DFT results

Ti2InN(11-20) surface in R3m, 9.1 Å thick
functional: LDA
density of states within about 0.2 eV of the Fermi level: 0.629 states/eV per atom

MgNiO3(0001) surface in R-3, 13.5 Å thick
functional: LDA
electron affinity: 6.01 eV

MgRh2Al in P4/mmm, Cd substituting for Mg, 1 in 8
functional: HSE06
substitution energy: 0.94 eV

WMo3Se3Te5 in P1, neutral Te vacancy (site 5 of 5), 24-atom cell, from the pure elements
functional: PET-MAD-S 1.6 (machine-learned potential)
remark: doubtful: it includes the strain energy of another functional's geometry
formation energy: 2.29 eV

CaZnSiGeN4 in I-4
functional: r2SCAN
volume: 11.9 Å³/atom

ordered In0.375Ga0.625As in Fmm2, neutral V(As) (next to 4 Ga), 32-atom supercell, elemental reference states
functional: r²SCAN+D3(BJ)-ATM+SOC
remark: doubtful: it includes the strain energy of another functional's geometry
formation energy: 3.65 eV

Hf2TaSe6, neutral Ta(Hf) in a sheet, 36-atom simulation cell
functional: PBEsol
density of states within about 0.4 eV of the Fermi level: 0.344 states/eV per atom

MgHfZn2(110) surface in Fm-3m, 6.9 Å thick
functional: HSE06
density of states within about 0.2 eV of the Fermi level: 0.402 states/eV per atom

Cs2TeCl4Br2 in I4/mmm, neutral V(Br), 36-atom supercell, elemental reference states
functional: r2SCAN
formation energy: 1.72 eV

YSc3Al2N6 in C2/m
functional: HISS
calculated widest gap near the Fermi level: 2.015 eV
calculated gap between filled and empty levels: 2.015 eV

Mg2LaSnGe, (100) film, about 9 Å thick, with Cd for the outermost Mg
functional: r2SCAN
work function: 3.29 eV

CaY6Se8 in Fm-3m, neutral V(Y), 60-atom simulation cell
functional: SG4
remark: doubtful
density of states within about 0.4 eV of the Fermi level: 0.335 states/eV per atom

ordered GaAs0.25Sb0.75 in P-4m2, neutral Sb(Ga) (next to 2 As and 2 Sb), 32-atom supercell, elemental reference states
functional: HSE06
remark: doubtful: it includes the strain energy of another functional's geometry
formation energy: 2.27 eV

KTaO3 in Cmmm, neutral K vacancy, 30-atom cell, from the pure elements
functional: MACE-MPA-0+D3(BJ) (machine-learned potential)
formation energy: 3.33 eV

Na2CdBrCl3 in Amm2
functional: PET-OMAD-S (machine-learned potential)
bulk modulus: 17 GPa

GaPSe4 in P-42c, S(Se), 1/32 substitution
functional: HSE06+D3(BJ)
calculated widest gap near the Fermi level: 2.388 eV
calculated gap between filled and empty levels: 2.388 eV

Au3Al2 in Pnma
functional: MS-B86bl
remark: doubtful
density of states within about 0.4 eV of the Fermi level: 0.220 states/eV per atom

La3Rh2In2Ga in Amm2
functional: WC
calculated band gap: 0.00 eV

WAl5 in P6322, Pb substituting for Al (site 1 of 3), 1 in 40
functional: PBEsol
density of states within about 0.4 eV of the Fermi level: 0.205 states/eV per atom

FrRhF6 in R-3, Cl substituting for F, 1 in 18
functional: r2SCAN
substitution energy: 1.57 eV

PtPd3Ag2 in P21/m, (001) surface, 8.4 Å film
functional: r2SCAN
surface energy: 1.46 J/m2

padmaite (PdBiSe), neutral Pd(Se), 24-atom simulation cell
functional: HISS
density of states within about 0.4 eV of the Fermi level: 0.308 states/eV per atom

ilmenite CdSnO3, neutral Cd(Sn), 40-atom simulation cell
functional: HSE06
calculated widest gap near the Fermi level: 1.374 eV
calculated gap between filled and empty levels: 1.175 eV
net spin moment of the cell: 2 μB
largest spin moment on one atom: 0.292 μB
expt.: undoped CdSnO3 (ilmenite, R-3): band gap 3.07 eV

La2Cu2O5 in Pbam, Co substituting for Cu, 1 in 8
functional: r2SCAN
remark: doubtful: the cells may be in different spin or electronic states, so their differences needn't come from the stated change
substitution energy: -1.45 eV

Pu2Pt2In(100) surface in P4/mbm, 11.3 Å thick
functional: optB86b-vdW
remark: not the ground state
net magnetic moment: 2.10 μB/atom

Ca2MgNi2(100) surface in Immm, 12.4 Å thick
functional: OFR2
density of states within about 0.2 eV of the Fermi level: 0.505 states/eV per atom

TiW2(001) surface in I4/mmm, 9.5 Å thick
functional: r2SCAN
surface energy: 4.63 J/m2

ordered Hf0.5Zr0.5S1.5Te0.5 in P-3m1, Br(S) (site 3 of 3), 1/18 substitution
functional: HSE06+D3(BJ)
density of states within about 0.4 eV of the Fermi level: 0.226 states/eV per atom

K2Mg2AsBi in P4mm, Ca substituting for Mg, 1 in 8
functional: HSE06
calculated widest gap near the Fermi level: 1.223 eV
calculated gap between filled and empty levels: 1.223 eV

Pb2STe in R3m, (11-20) surface, 8.5 Å film
functional: r²SCAN+rVV10+SOC
calculated smallest direct gap: 1.364 eV

B4P2AsSb in R3m
functional: PBEsol
elastic constant C33: 349.0 GPa
elastic constant C44: 112.0 GPa
Poisson's ratio (Hill average): 0.158
Vickers hardness (empirical estimate): 18.80 GPa
longitudinal speed of sound in a polycrystal: 8.144 km/s
transverse speed of sound in a polycrystal: 5.191 km/s

scheelite-type ScVO4 in I4_1/a
functional: HSE06
formation energy: -3.01 eV/atom